{"compound": "wurtzite GaN", "space_group": "P63mc", "system": "Ge on N's site, charge +1, spin 1, about C3v symmetry, nucleus: N with 4 Ga at 1.92 to 1.97 Å, 3.24 Å from the atom with the most spin, mean of 6 alike", "method": "r2SCAN on HSE06 geometries", "e²Qq/h (¹⁴N) [MHz]": 0.36, "N↑ − N↓ in the atom's Voronoi cell [electrons]": 0.088}
{"compound": "β-Si3N4", "system": "carbon in an interstitial position (C_i), charge +3, spin 1/2, about Cs symmetry, nucleus: N with 1 C at 1.41 Å and 2 Si at 1.73 Å, 1.41 Å from the atom with the most spin", "method": "r2SCAN on HSE06 geometries", "e²Qq/h (¹⁴N) [MHz]": 2.48, "N↑ − N↓ in the atom's Voronoi cell [electrons]": 0.131}